ωB97X-D3(BJ) run on TS(Sn(CH3)4 + Si2H6 → Sn(SiH3)(CH3)3 + SiH3CH3, gas-phase silylation), along the singlet reaction coordinate finished: d(Sn–C) of the breaking bond = 2.58 Å, Mayer bond order of the breaking Sn–C bond = 0.37, d(Si–Si) of the breaking bond = 2.41 Å, breaking-bond Si-Si bond order (Mayer) = 0.74, d(Sn–Si) of the forming bond = 3.04 Å, MBO of the forming Sn–Si bond = 0.28
ωB97X-D3(BJ) run on the transition state of the gas-phase protolysis Sn(CH3)3I + HI → Sn(CH3)2I2 + CH4, singlet path finished: d(Sn–C) of the breaking bond = 2.28 Å, Mayer bond order of the breaking Sn–C bond = 0.72, d(H–I) of the breaking bond = 1.91 Å, Mayer bond order of the breaking H–I bond = 0.53, d(Sn–I) of the forming bond = 3.27 Å, MBO of the forming Sn–I bond = 0.30